Computed values

According to r²SCAN on r²SCAN+rVV10 geometries, a surface Zn atom (bonded to 3 O, and to O of the adsorbate; 1.4 Å below the adsorbate-free surface's top heavy atom) beside the adsorbed product of the step OH* + MeOH → OMe* + H2O on hydroxylated wurtzite ZnO(0001), with 5.6 bridging OH per nm² (coverage 0.92 per nm²) (remark: the slab has an unscreened polarization field; the product may have lower forms) has a Bader atomic charge q(Zn) in the electronic ground state of 1.27 e and a Bader charge on core-ionised Zn, counting the hole's positive charge of 1.84 e.